Simulation summary

Crystal & System & Method & Remark & Initial-state O 1s binding-energy shift (relative to its element's mean in the defect-free film) [eV] & Initial-state O 1s binding-energy shift (relative to the same atom without the defect) [eV] \\
\hline
a-InGaZnO$_4$ model prepared by cooling at 3 K/ps & O atom (bonded to 2 In and 2 Ga; 3.39 Å from the defect) at an O vacancy (charge 0; the missing O was bonded to 1 In, 1 Ga and 2 Zn; nearest metals Ga at 1.5 Å, Zn at 1.5 Å, In at 2.2 Å, Zn at 2.5 Å and Zn at 3.6 Å) & r2SCAN & not checked against measurements; a learned potential made the glass; with the core hole its sign may differ & 0.04 & 0.09 \\